Q: What does HSE06 on r2SCAN geometries give for Se_N at the perfect basal screw dislocation in hexagonal gallium mononitride (P6₃mc, #186) (Burgers vector 1/3⟨11-20⟩, line along ⟨11-20⟩, core structure: shuffle set, in the middle of a six-membered ring, one defect per 12.7 Å of line) (remark: the same calculation in r2SCAN missed its lab check in Si)?
A: The binding energy to the dislocation (positive if they attract, Fermi level 0.16 eV above the valence band) is 1.20 eV and the binding energy to the dislocation (positive if they attract, Fermi level 2.98 eV above the valence band) is 1.20 eV.

Q: What does HISS give for V_O defect in amorphous In-Ga-Zn oxide, In/Ga/Zn = 5/1/3 (structure 4, 168 atoms per cell, E_F = E_C, μ = ½E(O₂)) (remark: a learned potential made the glass; not checked against measurements; the highest saddle's energy is only estimated; corrected for the glass's own relaxation)?
A: The lowest formation energy plus long-range migration barrier (charge +2) is 4.44 eV.

Q: What does ωB97M-V//ωB97X-D3(BJ) give for the gas-phase dissociative ionization e⁻ + Si(O)HMe → Si(O)Me + H⁺ + 2 e⁻ (remark: not checked against measurements)?
A: The thermochemical threshold energy at 0 K is 17.03 eV.

Task: estimate the rev-vdW-DF2 result for the band of the Mo-O stretch of O bonded to Al and Mo (mixed with the Al-O stretch of O bonded to Al and Mo; one mode per cell) at the reacting site after the step MoO2Cl2 → MoO2Cl* + Cl* on bare AlN(10-10) (0.9 nm² cell) (remark: the product may have lower forms).
Answer: harmonic wavenumber 772 cm-1

Q: What does harmonic transition-state theory on r2SCAN+rVV10//rev-vdW-DF2 give for CH₂CC(ads) → CH₂C(ads) + C(ads) on Al-terminated Al₃Ti(110) (remark: the same calculation in rev-vdW-DF2 missed its lab check on barriers; the saddle has no imaginary mode on a rigid slab)?
A: The log10 of the forward rate constant in s⁻¹ (200 °C) is 1.0, the log10 of the forward rate constant in s⁻¹ (300 °C) is 3.1, the log10 of the forward rate constant in s⁻¹ (400 °C) is 4.5 and the log10 of the backward rate constant in s⁻¹ (300 °C, per site at unit coverages) is 7.7.

Task: estimate the PBEsol on HSE06 geometries result for N on Si's site in beta-Si3N4 (P63/m) (charge +2, spin 1/2, about Cs symmetry, nucleus: Si with 4 N at 1.72 to 1.73 Å, 1.72 Å from the atom with the most spin, the higher in isotropic coupling's size of 2 such) (remark: the isotropic part lacks core polarization).
Answer: isotropic ²⁹Si hyperfine coupling a 25.9 MHz and axial ²⁹Si hyperfine coupling b (A∥ = a + 2b) 0.66 MHz

Q: What does r2SCAN+rVV10 on rescaled rev-vdW-DF2 geometries give for Al in place of one Ni atom 3.3 Å below the Ni/Si-terminated NiSi(010) surface (axes b < a < c) (remark: the same calculation in rev-vdW-DF2 missed its lab check on pure metals)?
A: The substitution energy (Al taken from solid Al, Ni returned to ferromagnetic solid Ni) is 2.03 eV and the segregation energy (from the like site 5.0 Å deep, negative if this site is favored) is -0.08 eV.

Task: estimate the HISS result for interstitial F in amorphous Ga-Zn oxide (Ga:Zn = 1:1) (at a site where it rests at charge -1 as a fluoride ion, with F bonded to Zn at 1.97 Å, Zn at 2.08 Å, Zn at 2.25 Å, Fermi level at the conduction band minimum, against ½F2) (remark: a learned potential made the glass; not checked against measurements; one site in one model).
Answer: formation energy (charge -1) -3.88 eV

Q: What does r2SCAN on PBEsol geometries give for Co₈₀Si₂₀ as a non-crystalline solid (melt-quenched, begun with parallel moments) (remark: this functional tends to overestimate metals' moments; a learned potential made the glass)?
A: The mean size of an atom's magnetic moment is 1.23 μB and the largest size of an atom's magnetic moment is 1.99 μB.

Q: What does HSE06 give for H_i in an a-SiO₂ stack between TaN(001) electrodes with 4.0 O/nm² in excess (1.6 Å from the outermost atomic plane of the electrode at interface 1, 8.0×10¹³ cm⁻²) (remark: one site in one model; not checked against measurements)?
A: The formation energy at the electrode's Fermi level (against H2 molecules) is 0.07 eV.

Task: estimate the r2SCAN+rVV10 result for wurtzite AlN with B on 4.17% of the cation sites and Gd on 4.17% of the cation sites (stress-free, one quasi-random Al44B2Gd2N48 cell).
Answer: effective coordination number of Al 4.0, mean bond length of Al 1.892 Å, effective coordination number of B 3.9, mean bond length of B 1.667 Å, effective coordination number of Gd 4.0 and mean bond length of Gd 2.197 Å

Task: estimate the r2SCAN+rVV10 on r2SCAN geometries result for one impact of a neutral 5 eV F atom on fluorinated (1̄11) facet of m-HfO₂ carrying 18.3 F per nm² (incident along the normal, on a line that passes 1.14 Å from F 1.0 Å above the top and 1.30 Å from Hf 0.5 Å below the top, slab at 0 K) (remark: not checked against measurements; one trajectory, not a mean).
Answer: lasting energy change (of the relaxed slab holding the F and whatever left it, at rest, over the untouched slab and the free projectile) -1.14 eV